DFT results

1. Np2Te3 [Pnma]: r2SCAN+rVV10 largest atomic moment 3.88 μB, magnetisation 0.00 T
2. ZnBeCo2 [P4/mmm, tetragonal]: r2SCAN largest atomic moment 1.35 μB, magnetisation 0.71 T, size of the spin polarisation at Fermi level 17 %, lead of parallel spins over the best other order 17 meV per magnetic atom
3. Nb2CuO6 [P21/c, monoclinic]: HSE06 largest atomic moment 0.77 μB, magnetisation 0.00 T, lead of parallel spins over the best other order -2 meV per magnetic atom
4. V10Mg11O21 [P-3m1, trigonal]: r2SCAN largest atomic moment 2.13 μB, magnetisation 0.00 T, lead of parallel spins over the best other order -320 meV per magnetic atom
5. Ir8Hg8O27 [P-4m2, tetragonal]: r2SCAN largest atomic moment 0.44 μB, magnetisation 0.00 T, size of the spin polarisation at Fermi level 0.00 %, lead of parallel spins over the best other order -10 meV per magnetic atom
6. GaPtFe2 [F-43m, cubic]: r2SCAN largest atomic moment 3.03 μB, magnetisation 1.22 T, size of the spin polarisation at Fermi level 30 %, lead of parallel spins over the best other order 149 meV per magnetic atom
7. Ta16Al7BeO48 [Cmmm, orthorhombic]: r2SCANh (remark: the magnetic order is undecided) largest atomic moment 0.19 μB, magnetisation 0.02 T, lead of parallel spins over the best other order -7 meV per magnetic atom
8. La5V2O12 [C2]: r2SCAN+U (remark: the magnetic order is undecided) largest atomic moment 0.75 μB, magnetisation 0.04 T, lead of parallel spins over the best other order 0.0 meV per magnetic atom
9. GdKO2 [R-3m, rhombohedral]: HSE06 largest atomic moment 6.88 μB, magnetisation 0.00 T, lead of parallel spins over the best other order -2 meV per magnetic atom
10. Ru6WSi [P-6m2, hexagonal]: r2SCAN largest atomic moment 0.32 μB, magnetisation 0.18 T, size of the spin polarisation at Fermi level 28 %, lead of parallel spins over the best other order 5 meV per magnetic atom
11. LaZr2RuSb [P4/nmm]: r2SCAN (remark: the magnetic order is undecided) largest atomic moment 0.24 μB, magnetisation 0.00 T, size of the spin polarisation at Fermi level 0.00 %, lead of parallel spins over the best other order -7 meV per magnetic atom
12. MoZr3Si4O16 [Pmm2, orthorhombic]: r2SCAN largest atomic moment 1.20 μB, magnetisation 0.00 T, lead of parallel spins over the best other order -3 meV per magnetic atom
13. LiNiScWO6 [R3]: HSE06 largest atomic moment 1.69 μB, magnetisation 0.00 T, lead of parallel spins over the best other order -4 meV per magnetic atom
14. Zn8Cd7GdAsTe7Se8 [R3m, rhombohedral]: r2SCAN+rVV10 (remark: the magnetic order is undecided) largest atomic moment 7.01 μB, magnetisation 0.09 T, lead of parallel spins over the best other order 0.0 meV per magnetic atom
15. ScGdRb2O4 [P2/m, monoclinic]: r2SCAN+rVV10 largest atomic moment 6.85 μB, magnetisation 0.00 T, lead of parallel spins over the best other order -1.9 meV per magnetic atom
16. Al5Lu2GdO12 [I-42d, tetragonal]: r2SCAN+rVV10 (remark: the magnetic order is undecided) largest atomic moment 6.87 μB, magnetisation 0.38 T, lead of parallel spins over the best other order 0.0 meV per magnetic atom